Simulation summary

According to r2SCAN, an O atom (bonded to 2 In and 1 Ga at 1.82 to 2.21 Å) in amorphous InGaZnO₄ cooled from the melt at 3 K/ps (defect-free, quenched sample 2) (remark: such values missed their lab check; a learned potential made the glass) has a NQCC C_Q for ¹⁷O of 4.74 MHz and an EFG tensor asymmetry of 0.75.